We ran AM05 on Bi substituting for Sn in SnGe2O6 in C2/c (1 in 4) (remark: doubtful: it includes the strain energy of another functional's geometry) and found that its energy of substitution is 2.45 eV.
When the Sb_Ge defect (site 1 of 3) in ordered Si0.5Ge0.5 in P3m1 (1 out of 12) is calculated with DFT-PBEsol (remark: doubtful), the energy of substitution is 0.95 eV.
When the Fe_Co defect in cobalt(II) fluoride in P42/mnm (-1.6% biaxial strain in the (001) plane, 1/8 doping) is calculated with DFT-r2SCAN (remark: doubtful: it includes the strain energy of another functional's geometry), the energy of substitution is -0.25 eV.
We ran PBE+D3(BJ) on Hf substituting for Nb in SbNbS4 in P-6m2 (1 in 4) and found that its energy of substitution is -0.78 eV.
When S substituting for N (site 2 of 4) in SiGe3N4O2 in P1 (1 in 12) is calculated with DFT-PBE, the energy of substitution is 2.81 eV.
When the Ag_Li defect in lithium in P-3m1 (1 out of 72) is calculated with MACE-MPA-0 (machine-learned potential), the energy of substitution is -0.63 eV.
We ran MACE-MPA-0 (machine-learned potential) on the Ge_Al defect in AlGa3In2As6 in P3m1 (1 out of 4) and found that its energy of substitution is 1.22 eV.
We ran DFT-PBE on the Bi_Sr defect in SnZrSr2O6 in I4/m (1 out of 6) (remark: doubtful: it includes the strain energy of another functional's geometry) and found that its energy of substitution is 6.26 eV.
We ran DFT-r2SCAN on the S_N defect in Ti4C3N in R-3m (1 out of 4) and found that its energy of substitution is 2.24 eV.
We ran PET-OMat-S (machine-learned potential) on Fe substituting for Mo (site 2 of 2) in WMo2ReS8 in Pmm2 (1 in 4) (remark: doubtful: it includes the strain energy of another functional's geometry) and found that its energy of substitution is 2.42 eV.
We ran PET-OMat-S (machine-learned potential) on the Mo_W defect in WNbSe4 in P-6m2 (1 out of 4) (remark: doubtful: it includes the strain energy of another functional's geometry) and found that its energy of substitution is -0.36 eV.
We ran DFT-r2SCAN on the Ge_Al defect in scandium aluminate in R3c (1 out of 8) and found that its energy of substitution is 6.60 eV.
When the W_Nb defect in MoNbCN in P3m1 (1 out of 9) is calculated with DFT-PBEsol (remark: doubtful: it includes the strain energy of another functional's geometry), the energy of substitution is 0.59 eV.
When P substituting for Te (site 1 of 4) in Cd3HgTe4 in R3m (1 in 16) is calculated with SevenNet-l3i5 (machine-learned potential), the energy of substitution is 0.94 eV.
When the S_N defect (site 3 of 4) in InSc5N6 in Cmmm (1 out of 12) is calculated with MACE-MPA-0 (machine-learned potential), the energy of substitution is 1.21 eV.
When the As_S defect (next to 3 Ta) in MoTaS4 in P-6m2 (1 out of 16) is calculated with PBE+D3(BJ), the energy of substitution is 2.39 eV.
When O substituting for N in Ti2NBr in P-6m2 (under -1% of biaxial strain in the (0001) plane (on the ordered crystal's own axes), 1 in 9) is calculated with DFT-PBEsol, the energy of substitution is -1.57 eV.
We ran DFT-PBE on the Al_Ge defect in ordered Ge0.25Si0.75O2 in P2/m (1 out of 4) and found that its energy of substitution is -2.57 eV.
When the N_C defect (site 4 of 4) in Ta6ZrC7 in C2/m (1 out of 21) is calculated with DFT-PBE, the energy of substitution is -1.19 eV.
When Si substituting for As (site 2 of 5) in Ga4Al2As5Sb in P3m1 (1 in 15) is calculated with SevenNet-l3i5 (machine-learned potential), the energy of substitution is 1.49 eV.
When the O_C defect in Hf5C2N3 in C2/m (1 out of 6) is calculated with DFT-r2SCAN (remark: doubtful), the energy of substitution is -3.06 eV.
We ran rSCAN on the C_N defect (site 2 of 2) in Al5ScN6 in C2/m (1 out of 18) (remark: doubtful: it includes the strain energy of another functional's geometry) and found that its energy of substitution is 4.60 eV.
We ran DFT-PBEsol on the In_Hg defect in stannite HgCu2GeS4 in I-42m (+1.5% biaxial strain in the (001) plane, 1/4 doping) and found that its energy of substitution is -0.13 eV.
We ran DFT-PBE on the Bi_Pb defect in ordered PbS0.5Se0.5 in R-3m (biaxial ε∥ = +1.5% in (0001) ({111} in cubic indices), 1/14 substitution) (remark: doubtful: it includes the strain energy of another functional's geometry) and found that its energy of substitution is 0.49 eV.